Calculated properties

Formula  Space group  Case  Method  Remark  Result
In$_2$Ni  Fddd, orthorhombic  -  PBEsol  -  electronic DOS in a window of about ±0.4 eV centered on the Fermi energy 0.447 states/eV per atom
Al$_4$PtIr$_3$  P4/mmm, tetragonal  neutral iridium vacancy ($\mathrm{V_{Ir}}$) (next to 8 Al, 5 Ir and 1 Pt), calculated in a cell of 32 atoms  MVS  -  electronic DOS in a window of about ±0.4 eV centered on the Fermi energy 0.214 states/eV per atom
cubic SnNb$_3$  -  titanium-on-tin substitution ($\mathrm{Ti_{Sn}}$), 1 out of 8  HISS  -  electronic DOS in a window of about ±0.4 eV centered on the Fermi energy 0.832 states/eV per atom
SnZnSr  P6$_3$/mmc, hexagonal  aluminum-on-zinc substitution ($\mathrm{Al_{Zn}}$), 1 out of 8  r2SCAN  -  electronic DOS in a window of about ±0.4 eV centered on the Fermi energy 0.311 states/eV per atom
In$_3$VMg$_2$S$_8$  R$\bar{3}$m, rhombohedral  -  GAM  -  electronic DOS in a window of about ±0.4 eV centered on the Fermi energy 0.280 states/eV per atom; spin polarisation near the Fermi level 99.41 %; maximum site-projected spin moment 2.048 μB
Hf3Zr2N5  Cm  neutral Zr vacancy (site 2 of 2), 30-atom cell  PBEsol  -  electronic DOS in a window of about ±0.4 eV centered on the Fermi energy 0.310 states/eV per atom
MoTaN  P4/nmm, tetragonal  lithium-on-molybdenum substitution ($\mathrm{Li_{Mo}}$), doped with 12.5% lithium  r2SCAN  -  electronic DOS in a window of about ±0.4 eV centered on the Fermi energy 0.332 states/eV per atom
AlZn$_7$  C2/m, monoclinic  neutral aluminum vacancy ($\mathrm{V_{Al}}$), calculated in a cell of 32 atoms  OFR2  -  electronic DOS in a window of about ±0.4 eV centered on the Fermi energy 0.317 states/eV per atom
NiIrBa$_2$O$_6$  Fm$\bar{3}$m, cubic  copper-on-nickel substitution ($\mathrm{Cu_{Ni}}$), 1 out of 4  PBEsol  doubtful: the moment doesn't fit the electron count, so bands are partly filled on this k-mesh  electronic DOS in a window of about ±0.4 eV centered on the Fermi energy 0.510 states/eV per atom; spin polarisation near the Fermi level 9.23 %; total magnetic moment per cell 18.2 μB; maximum site-projected spin moment 1.655 μB
Co13Pd  Cm  neutral Co vacancy (site 1 of 13), 42-atom cell  HSE06  doubtful: the run may have ended in a false, metastable or unconverged electronic or spin state  electronic DOS in a window of about ±0.4 eV centered on the Fermi energy 0.287 states/eV per atom; spin polarisation near the Fermi level -35.93 %; total magnetic moment per cell 74.06 μB; maximum site-projected spin moment 2.173 μB
SnS  Amm2, orthorhombic  -  HSE06  -  electronic DOS in a window of about ±0.4 eV centered on the Fermi energy 0.033 states/eV per atom
anti-ThCr2Si2-type BiLa$_2$O$_2$  -  fluorine-on-oxygen substitution ($\mathrm{F_{O}}$), 1 out of 10  r2SCAN+D3(BJ)  -  electronic DOS in a window of about ±0.4 eV centered on the Fermi energy 0.172 states/eV per atom
Zr$_2$Si  I4/mcm, tetragonal  niobium-on-silicon substitution ($\mathrm{Nb_{Si}}$), 1 out of 8  HSE06  -  electronic DOS in a window of about ±0.4 eV centered on the Fermi energy 0.541 states/eV per atom
Ca8As5P  I-4  neutral Ca vacancy (site 1 of 2), 28-atom cell  HSE06  -  electronic DOS in a window of about ±0.4 eV centered on the Fermi energy 0.403 states/eV per atom
Sn$_2$Sc$_6$Ge  P31m, trigonal  neutral tin-on-scandium antisite ($\mathrm{Sn_{Sc}}$) (12-fold site), calculated in a cell of 27 atoms  r2SCAN  -  electronic DOS in a window of about ±0.4 eV centered on the Fermi energy 0.976 states/eV per atom
GaZn$_2$Ru$_4$Ge  P4/mmm, tetragonal  neutral ruthenium-on-germanium antisite ($\mathrm{Ru_{Ge}}$), calculated in a cell of 32 atoms  r2SCAN-L  -  electronic DOS in a window of about ±0.4 eV centered on the Fermi energy 1.088 states/eV per atom
Mn5Si3-type Zr$_5$Si$_3$  P6$_3$/mcm, hexagonal  -  PBEsol  -  electronic DOS in a window of about ±0.4 eV centered on the Fermi energy 0.506 states/eV per atom
BiAg$_5$Te$_6$  C2/m, monoclinic  -  PBEsol  -  electronic DOS in a window of about ±0.4 eV centered on the Fermi energy 0.493 states/eV per atom
GaCu$_3$Hf$_2$  Fmmm, orthorhombic  silver-on-copper substitution ($\mathrm{Ag_{Cu}}$) (site 1 of 2), doped with 5.56% silver  r2SCAN+SOC  doubtful: the cells may differ in a second way, such as a distortion that only some of them made, so their differences needn't come from the stated change  electronic DOS in a window of about ±0.4 eV centered on the Fermi energy 0.644 states/eV per atom
SnIrRuTi  I$\bar{4}$m2, tetragonal  neutral ruthenium-on-titanium antisite ($\mathrm{Ru_{Ti}}$), calculated in a cell of 32 atoms  PBEsol  -  electronic DOS in a window of about ±0.4 eV centered on the Fermi energy 0.439 states/eV per atom
In$_2$Pt$_8$P  Cmmm, orthorhombic  cadmium-on-indium substitution ($\mathrm{Cd_{In}}$), 1 out of 6  HSE06  -  electronic DOS in a window of about ±0.4 eV centered on the Fermi energy 0.412 states/eV per atom
TaZn  P4/nmm  -  WC  -  electronic DOS in a window of about ±0.4 eV centered on the Fermi energy 0.808 states/eV per atom
Ti$_6$CN$_5$  P$\bar{3}$m1, trigonal  boron-on-nitrogen substitution ($\mathrm{B_{N}}$) (site 3 of 3), 1 out of 20  GAM  -  electronic DOS in a window of about ±0.4 eV centered on the Fermi energy 0.394 states/eV per atom
Y$_2$PTe  R3m, rhombohedral  -  MS-PBEl  -  electronic DOS in a window of about ±0.4 eV centered on the Fermi energy 0.419 states/eV per atom
MoN  P3m1  Sb substituting for Mo, 1 in 18  optPBE-vdW  -  electronic DOS in a window of about ±0.4 eV centered on the Fermi energy 0.546 states/eV per atom
Mo3RuCo2Si3  P3m1  Ni substituting for Si (next to 3 Co, 3 Mo, 1 Ru and 3 Si), 1 in 12  r2SCAN+rVV10  -  electronic DOS in a window of about ±0.4 eV centered on the Fermi energy 0.646 states/eV per atom
Ti$_5$NbSi$_6$  Immm, orthorhombic  aluminum-on-silicon substitution ($\mathrm{Al_{Si}}$) (site 1 of 3), 1 out of 12  PBEsol  -  electronic DOS in a window of about ±0.4 eV centered on the Fermi energy 0.587 states/eV per atom
Sn$_2$TaSSe$_5$  P3m1, trigonal  antimony-on-tin substitution ($\mathrm{Sb_{Sn}}$) (next to 6 Se), 1 out of 8  r2SCAN+D3(BJ)  -  electronic DOS in a window of about ±0.4 eV centered on the Fermi energy 0.283 states/eV per atom
orthorhombic TiLaO$_3$  Pnma, orthorhombic  -  PBEsol+U  -  electronic DOS in a window of about ±0.4 eV centered on the Fermi energy 0.444 states/eV per atom
YHf5In8  Cmmm  close pair  r2SCAN  -  electronic DOS in a window of about ±0.4 eV centered on the Fermi energy 0.604 states/eV per atom
rock-salt TaC  Fm-3m  Sb substituting for Ta, 1 in 27  r2SCAN  -  electronic DOS in a window of about ±0.4 eV centered on the Fermi energy 0.260 states/eV per atom
TaZn2  P63/mmc  Ga substituting for Zn (6-fold site), 12.5% Ga  r2SCAN+SOC  -  electronic DOS in a window of about ±0.4 eV centered on the Fermi energy 0.380 states/eV per atom